When BaEu$_4$Y (No. 123) is calculated with SevenNet-l3i5 (machine-learned potential), the volume is 43.9 Å³/atom.
We ran DFT (r2SCAN) on Lu$_2$BiSbO$_8$ (No. 5) and found that its volume is 12.3 Å³/atom.
We ran MACE-MPA-0 (machine-learned potential) on Mg$_5$NbO$_6$ (No. 12) and found that its lowest optical phonon at the zone centre (negative if imaginary) is 159.7 cm⁻¹.
When InAl3As3Sb (P3m1) is calculated with BEEF-vdW, the bulk modulus is 55 GPa.
We ran WC on Ti$_3$Al$_2$ (No. 166) and found that its net moment is 0.17 μB/atom.
We ran PET-OMat-S+D3(BJ) (machine-learned potential) on ZrSn2S4Se2 (Cm) (-0.75% biaxial strain in the (010) plane) and found that its volume is 23.3 Å³/atom.
When LiAg (No. 166) is calculated with HISS, the calculated band gap is 0.00 eV.
When BaSrSc$_2$Se$_6$ (No. 8) is calculated with MACE-MPA-0+D3(BJ) (machine-learned potential), the bulk modulus is 37 GPa.
When Ca3As2P (P-62m) (-1.5% uniaxial strain along [0001]) is calculated with hybrid DFT (HSE06), the lowest optical phonon at the zone centre (negative if imaginary) is 92.66 cm⁻¹.
When NaInS2 (R-3m) is measured, the band gap is 2.3 eV. We ran HSEsol+SOC on NaInS$_2$ (No. 122) and found that its calculated band gap is 3.04 eV.
When Mg4ZnO5 (Immm) is calculated with DFT-PBEsol, the transverse speed of sound in a polycrystal is 5.120 km/s and the elastic Debye temperature is 799.1 K.
When HfZrGe$_2$O$_8$ (No. 8) is calculated with SevenNet-0+D3(BJ) (machine-learned potential), the shear modulus (Hill average) is 53.40 GPa, the Young's modulus (Hill average) is 145.4 GPa, the Poisson's ratio (Hill average) is 0.361, the longitudinal speed of sound in a polycrystal is 6.393 km/s, the transverse speed of sound in a polycrystal is 2.979 km/s and the elastic Debye temperature is 430.5 K.
When TaFeNiAl (No. 216) is calculated with PET-OMat-S (machine-learned potential), the shear modulus (Hill average) is 69.04 GPa, the Young's modulus (Hill average) is 184.3 GPa, the elastic constant C11 is 239.7 GPa, the elastic constant C12 is 159.2 GPa, the elastic constant C44 is 99.12 GPa and the Poisson's ratio (Hill average) is 0.335.
We ran hybrid DFT (HSE06) on TaMoC2 (P-6) (remark: doubtful: it includes the strain energy of another functional's geometry) and found that its energy of formation is -0.01 eV/atom.
When Rb$_2$HgGeSe$_4$ (No. 121) is calculated with hybrid DFT (HSE06), the calculated smallest direct gap is 2.672 eV.
We ran PET-OMAD-S (machine-learned potential) on TaAl$_2$ (No. 129) and found that its volume is 17.3 Å³/atom.
When Ga3NAs2 (P3m1) (-1.2% biaxial strain in the (10-10) plane) is calculated with rSCAN, the density of states within about 0.2 eV of the Fermi level is 0.071 states/eV per atom.
When MgSi4 (I4/m) is calculated with BLYP, the energy of formation is 0.54 eV/atom.
We ran rVV10 on CdSnBr$_4$ (No. 12) and found that its volume is 32.0 Å³/atom.
We ran DFT (r2SCAN) on InMnP (No. 129) (in the MgMnP lattice) (remark: without LO-TO splitting) and found that its top optical phonon is 430 cm-1.
We ran HSE06+D3(BJ) on ordered HgBr$_{0.5}$I$_{0.5}$ (No. 101) and found that its lowest optical phonon at the zone centre (negative if imaginary) is -131.7 cm⁻¹.
When MgTiN$_2$ (No. 59) is calculated with DFT-PBEsol, the energy of formation is -1.17 eV/atom.
We ran DFT-PBEsol on ordered CdAs$_{1.25}$P$_{0.75}$ (No. 3) and found that its bulk modulus is 48 GPa.
We ran DFT (r2SCAN) on Ti2Co2Cu (Immm) (on the lattice of Ti2Co2Al) (remark: without LO-TO splitting) and found that its top optical phonon is 305 cm-1.
We ran HISS on B$_3$P$_2$N (No. 156) (remark: without LO-TO splitting) and found that its top optical phonon is 1178 cm-1.
We ran TM on InZn (No. 227) and found that its calculated band gap is 0.00 eV.
When LiTlC (F-43m) is calculated with WC, the longitudinal speed of sound in a polycrystal is 4.258 km/s, the transverse speed of sound in a polycrystal is 2.566 km/s and the elastic Debye temperature is 349.9 K.
We ran PBE0 on SnPb$_2$O$_4$ (No. 1) (+4.5% biaxial (001) strain at constant perpendicular cell length) and found that its calculated band gap is 3.36 eV.
As measured, CsN3 (I4/mcm) has a formation enthalpy of -4.7 kcal/mol, or -0.051 eV/atom (298 K). We ran r²SCAN+D3(BJ)-ATM on tetragonal cesium azide and found that its energy of formation is -0.23 eV/atom.
When TiPt$_2$Ni (No. 139) is calculated with hybrid DFT (HSE06), the density of states within about 0.2 eV of the Fermi level is 0.349 states/eV per atom and the mean Fermi velocity is 5.215 10⁵ m/s.
When unstrained NbN (NaCl type, Fm-3m) is measured, the density is 8.4 g/cm³. When unstrained NbN (δ (NbN II), hexagonal, P63/mmc) is measured, a = 2.968, c = 5.535 Å (X-ray powder diffraction). When anti-NiAs-type niobium nitride ([1-100] axis strained uniaxially by -0.75%) is calculated with DFT (r2SCAN), the lattice constant a is 2.955 Å, the lattice constant c is 5.587 Å, the density is 8.363 g/cm³, the mean distance to the nearest neighbour is 2.204 Å, the shortest distance from N to its first shell of neighbours is 2.204 Å and the longest distance from N to its first shell of neighbours is 2.210 Å.
We ran PBEsol+DMFT on TiTa2CN2 (P3m1) (on the lattice of TiW2CN2) and found that its largest lasting moment of a d shell in the paramagnet is 0.171 μB, its largest instantaneous moment of a d shell is 1.436 μB and its mass enhancement of the quasiparticles is 1.137.